Simulation summary

HSE06-D3(BJ)//r²SCAN+rVV10 predicts that the etch step (*O)2SiF(OH) + HF(g) + NH3(g) → (*O)SiF2(OH) + *OH + NH3(g) (HF breaking the Si-O back bond, with NH3 as the proton's relay) on amorphous SiO2 with an OH coverage of 4.1 nm⁻² (starting geometry around one Si atom: Si-F bond of 1.59 Å, Si-O bonds of 1.59, 1.61 and 1.63 Å, in a cell of 1.45 nm²) (remark: not checked against measurements; one patch of a glass that a learned potential made; one site of one small amorphous model; the reference surface relaxed to a lower form; the surface is metastable, as it has a lower form) has a co-adsorption energy of both molecules before reaction (negative if bound) of -1.46 eV, a reaction energy (from the separated reactants to the separated products) of -0.28 eV, a reaction energy (from the separated reactants to the separated products, at the best site found) of -0.62 eV and a reaction energy (from the separated reactants to the adsorbed products, before desorption) of -1.05 eV.
ωB97M-V//r²SCAN+rVV10 with a CCSD(T) cluster correction gives the etch step (*Si)2(*SiH)Si(OH) + HF(g) + H2O(g) → (*Si)2(*SiH)SiF + H2O(g) + H2O(g) (HF replacing OH, with H2O as the proton's relay) on one-OH-one-H-per-dimer Si(100)-(2×1) with all OH on the same side of the row (A = 1.18 nm² per surface cell) (remark: not checked against measurements) a co-adsorption energy of both molecules before reaction (negative if bound) of -1.34 eV, a reaction energy (from the separated reactants to the separated products) of -0.31 eV, a reaction energy (from the separated reactants to the adsorbed products, before desorption) of -1.07 eV and a desorption energy of both gaseous products of 0.76 eV.
HSE06-D3(BJ)//r²SCAN+rVV10 predicts that the etch step *Hf + *OH + HF(g) + NH3(g) → *Hf-F + H2O(g) + NH3(g) (HF turning OH into H2O, with NH3 as the proton's relay) on hydroxylated monoclinic HfO2(-111), with 2.3 terminal OH and 2.3 bridging OH per nm² (1.31 nm² cell) (remark: not checked against measurements) has a co-adsorption energy of both molecules before reaction (negative if bound) of -1.99 eV, a reaction energy (from the separated reactants to the separated products) of -0.52 eV, a reaction energy (from the separated reactants to the adsorbed products, before desorption) of -2.39 eV and a desorption energy of both gaseous products of 1.87 eV.
rev-vdW-DF2//r²SCAN+rVV10 gives the etch step (*C)3SiH + HF(g) + H2O(g) → (*C)3SiF + H2(g) + H2O(g) (HF replacing H, with H2O as the proton's relay) on 4H-SiC(0001) slab whose top-layer Si atoms are each capped with a single H (0.98 nm² slab model) (remark: not checked against measurements; on the hexagonally stacked one of this polytype's two terraces) a co-adsorption energy of both molecules before reaction (negative if bound) of -0.61 eV, a reaction energy (from the separated reactants to the separated products) of -1.27 eV, a reaction energy (from the separated reactants to the adsorbed products, before desorption) of -1.51 eV and a desorption energy of both gaseous products of 0.24 eV.
ωB97M-V//r²SCAN+rVV10 predicts that the reaction N-Hf(NEtMe)3* + NH3 + NH3 → N-Hf(NH2)(NEtMe)2* + HNEtMe + NH3 (co-reactant's ligand exchange; following N-H* + Hf(NEtMe)4 → N-Hf(NEtMe)3* + HNEtMe; the grafted Hf is bonded to one NH and one NH2 of the surface) on β-Si3N4(0001) bearing 6.0 NH2 groups and 6.0 NH groups per nm² (lateral cell area of 1.50 nm²) (remark: not checked against measurements) has a co-adsorption energy of both molecules before reaction (negative if bound) of -0.83 eV, a reaction energy (from the separated reactants to the separated products) of 0.41 eV, a reaction energy (from the separated reactants to the separated products, at the best site found) of -0.10 eV, a reaction energy (from the separated reactants to the adsorbed products, before desorption) of -0.42 eV and a desorption energy of both gaseous products of 0.84 eV.
ωB97M-V//r²SCAN+rVV10 gives the etch step *Ga + *AsH + HF(g) + HF(g) → *Ga-F + *AsH-H + HF(g) (HF splitting its H-F bond over Ga and AsH, with a second HF as the proton's relay) on GaAs(110), with one OH on each top Ga and one H on each top As (A = 1.35 nm² per surface cell) (remark: not checked against measurements; the surface is metastable, as it has a lower form) a co-adsorption energy of both molecules before reaction (negative if bound) of -1.66 eV, a reaction energy (from the separated reactants to the separated products) of 0.89 eV and a reaction energy (from the separated reactants to the adsorbed products, before desorption) of 0.42 eV.
rev-vdW-DF2//r²SCAN+rVV10 gives the etch step (*Ge)2(*GeH)GeH + H2O(g) + H2O(g) → (*Ge)2GeH(OH) + *GeH2 + H2O(g) (H2O breaking the Ge-Ge dimer bond, with a second H2O as the proton's relay) on H-Ge(100) surface (2×1, 1 H on each dimer atom) (1.28 nm² slab model) (remark: not checked against measurements) a co-adsorption energy of both molecules before reaction (negative if bound) of -0.54 eV, a reaction energy (from the separated reactants to the separated products) of 0.09 eV, a reaction energy (from the separated reactants to the adsorbed products, before desorption) of -0.26 eV and a desorption energy of the gaseous product of 0.34 eV.
r²SCAN+rVV10 predicts that the etch step *GaCl + *N + HF(g) + HF(g) → *GaCl-F + *N-H + HF(g) (HF splitting its H-F bond over GaCl and N, with a second HF as the proton's relay) on GaN(0001), with three Cl for every four top Ga atoms (at a site where one N atom starts bonded to Ga at 1.93, Ga at 1.94, Ga at 1.95, Ga at 1.98 Å, 1.05 nm² cell) (remark: not checked against measurements; other bonds change too; the polar slab has an unscreened field) has a co-adsorption energy of both molecules before reaction (negative if bound) of -1.20 eV and a reaction energy (from the separated reactants to the separated products, at the best site found) of 0.31 eV.
RPBE//r²SCAN+rVV10 predicts that the etch step (*Ge)(*GeH)(*Si)Si(OH) + HF(g) + H2O(g) → (*GeH)(*Si)SiF(OH) + *GeH + H2O(g) (HF breaking the Si-Ge back bond, with H2O as the proton's relay) on Si0.5Ge0.5(100) surface with OH on the Si atom and H on the Ge atom of every dimer, on alternating sides of the dimer row (Si site with initial bond lengths Si–O 1.66 Å, Si–Si 2.36 Å, Si–Ge 2.39 and 2.47 Å, cleavage of the 2.39 Å bond, 1.22 nm² surface cell) (remark: not checked against measurements; one random arrangement of the alloy) has a co-adsorption energy of both molecules before reaction (negative if bound) of -0.65 eV, a reaction energy (from the separated reactants to the separated products) of -0.17 eV, a reaction energy (from the separated reactants to the adsorbed products, before desorption) of -0.25 eV and a desorption energy of the gaseous product of 0.07 eV.
r²SCAN+rVV10 predicts that the etch step *Ga + *OH + HF(g) + H2O(g) → *Ga-F + H2O(g) + H2O(g) (HF turning OH into H2O, with H2O as the proton's relay, with its F going to Ga) on amorphous InGaZnO4 with an OH coverage of 6.9 nm⁻² (A = 1.16 nm² per surface cell) (remark: not checked against measurements; one patch of a glass that a learned potential made; the surface is metastable, as it has a lower form) has a co-adsorption energy of both molecules before reaction (negative if bound) of -1.73 eV, a reaction energy (from the separated reactants to the separated products) of -0.34 eV, a reaction energy (from the separated reactants to the separated products, at the best site found) of -0.39 eV, a reaction energy (from the separated reactants to the adsorbed products, before desorption) of -1.86 eV and a desorption energy of both gaseous products of 1.52 eV.